Calculated properties

At the r²SCAN+rVV10 level, orthorhombic SnBr$_{2}$ (Pnma) shows a highest vibration at Γ, without the longitudinal shift of 181 cm⁻¹, a frequency of the strongest Raman line of 146 cm⁻¹, a scattering efficiency of the strongest Raman line above 50 cm⁻¹ of 1762.0 10⁻⁹ per cm and steradian, a scattering efficiency of all the Raman lines above 50 cm⁻¹, longitudinal ones aside of 4567.6 10⁻⁹ per cm and steradian and a share of the strongest Raman line in the area of all above 50 cm⁻¹, longitudinal ones aside of 39 %. According to r²SCAN, LiPF6 (R-3) has a highest vibration at Γ, without the longitudinal shift of 810 cm⁻¹, a frequency of the strongest Raman line of 747 cm⁻¹, a scattering efficiency of the strongest Raman line above 50 cm⁻¹ of 27.0 10⁻⁹ per cm and steradian, a scattering efficiency of all the Raman lines above 50 cm⁻¹, longitudinal ones aside of 42.1 10⁻⁹ per cm and steradian and a share of the strongest Raman line in the area of all above 50 cm⁻¹, longitudinal ones aside of 64 %. According to r²SCAN+U, orthorhombic Cs$_{3}$CoO$_{4}$ (Fmm2) has a highest vibration at Γ, without the longitudinal shift of 756 cm⁻¹, a frequency of the strongest infrared line of 713 cm⁻¹, a share of the strongest infrared line in the strength of all of 26 %, a strength of the strongest infrared line of 783 km/mol per formula unit and a strength per volume of all the infrared lines of 16.33 km/mol per Å³. At the r²SCAN level, trigonal Li$_{2}$SrMg$_{2}$Pt (P$\bar{3}$m1) shows a highest vibration at Γ, without the longitudinal shift of 385 cm⁻¹, a lowest optical vibration of 25 cm⁻¹ and a frequency of Sr in step with its own copies of 53 cm⁻¹. According to r²SCAN, tetragonal ZrV$_{2}$H$_{6}$ (I4/mmm) has a highest vibration at Γ, without the longitudinal shift of 1324 cm⁻¹, a lowest optical vibration of 154 cm⁻¹ and a frequency of H in step with its own copies of 1170 cm⁻¹. According to r²SCAN, tetragonal ZnCN$_{2}$ (I$\bar{4}$m2) has a highest vibration at Γ, without the longitudinal shift of 2102 cm⁻¹, a strongest Raman line between 120 and 400 cm⁻¹ of 386 cm⁻¹, a scattering efficiency of the strongest Raman line between 120 and 400 cm⁻¹ of 16.2 10⁻⁹ per cm and steradian, a scattering efficiency of all the Raman lines between 120 and 400 cm⁻¹, longitudinal ones aside of 30.0 10⁻⁹ per cm and steradian and a share of the strongest Raman line between 120 and 400 cm⁻¹ in the spectrum's area of 5 %. At the r²SCAN level, orthorhombic LiSrH$_{2}$I (Cmcm) shows a highest vibration at Γ, without the longitudinal shift of 1096 cm⁻¹, a frequency of the strongest infrared line of 558 cm⁻¹, a share of the strongest infrared line in the strength of all of 25 %, a strength of the strongest infrared line of 1576 km/mol per formula unit and a strength per volume of all the infrared lines of 63.73 km/mol per Å³. At the r²SCAN level, tetragonal SrCN$_{2}$ (I4/mcm) shows a highest vibration at Γ, without the longitudinal shift of 2024 cm⁻¹, a strongest Raman line between 120 and 400 cm⁻¹ of 233 cm⁻¹, a scattering efficiency of the strongest Raman line between 120 and 400 cm⁻¹ of 349.2 10⁻⁹ per cm and steradian, a scattering efficiency of all the Raman lines between 120 and 400 cm⁻¹, longitudinal ones aside of 610.2 10⁻⁹ per cm and steradian and a share of the strongest Raman line between 120 and 400 cm⁻¹ in the spectrum's area of 44 %.